Simulation summary

monoclinic Sr<sub>2</sub>Ir<sub>2</sub>Sn [C2/c], (100) face, 9.9 Å thin film | r²SCAN | γ<sub>surf</sub>: 1.33 J/m²
tetragonal WMo<sub>2</sub>Cr [P4/mmm], (110) face, 4.3 Å thin film | GGA-PBEsol | γ<sub>surf</sub>: 3.10 J/m²
hexagonal YZrCu<sub>2</sub>Ga<sub>2</sub> [P-6m2], (11-20) face, 6.4 Å thin film | vdW-DF2 (remark: doubtful: it includes the strain energy of another functional's geometry) | γ<sub>surf</sub>: 1.23 J/m²
La3CrAl3Ge2 [P-62m], (10-10) surface, 6.2 Å film | r²SCAN | γ<sub>surf</sub>: 1.10 J/m²
tetragonal LaRhGeO [P4/nmm], (100) face, 8.2 Å thin film | GAM (remark: doubtful: it includes the strain energy of another functional's geometry) | γ<sub>surf</sub>: 1.00 J/m²
Au2Zn2Al [Cmc21], (110) surface, 12.5 Å film | optB88-vdW (remark: doubtful: it includes the strain energy of another functional's geometry) | γ<sub>surf</sub>: 1.07 J/m²
YInV2O8 [I-4m2], (100) surface, 7.0 Å film | HSE06 | γ<sub>surf</sub>: 0.49 J/m²
tetragonal YRu<sub>4</sub>Sn<sub>6</sub> [I-42m], (001) face, 4.9 Å thin film | r²SCAN | γ<sub>surf</sub>: 1.49 J/m²
tetragonal Ni<sub>5</sub>Cu [P4/mmm], (101) face, 4.8 Å thin film | HSE06 (remark: doubtful: it includes the strain energy of another functional's geometry) | γ<sub>surf</sub>: 1.39 J/m²
hexagonal Mg<sub>3</sub>YZn<sub>3</sub> [P6<sub>3</sub>/m], (0001) face, 4.5 Å thin film | GGA-PBEsol | γ<sub>surf</sub>: 0.94 J/m²
trigonal In<sub>2</sub>Al<sub>2</sub>P<sub>3</sub>As [P3m1], (11-20) face, 6.1 Å thin film | r²SCAN | γ<sub>surf</sub>: 0.77 J/m²
hexagonal MgScAu<sub>2</sub> [P6<sub>3</sub>/mmc], (11-20) face, 11.3 Å thin film | GGA-PBEsol | γ<sub>surf</sub>: 1.27 J/m²